Simulation summary

py-sc-fermi, on r²SCAN's energies with HSE06's band edges run on TiSn4O10 (P-1) finished: Fermi level at 300 K, above the valence-band top = 1.04 eV, log10 of the free holes per cm³ at 300 K = 2.3, log10 of the dissolved acceptor atoms per cm³ = 17.5
py-sc-fermi, on r²SCAN's energies with HSE06's band edges run on TiGe₄O₁₀ (P-1) finished: Fermi level at 300 K, above the valence-band top = 0.64 eV, log10 of the free holes per cm³ at 300 K = 9.0, log10 of the dissolved acceptor atoms per cm³ = 17.5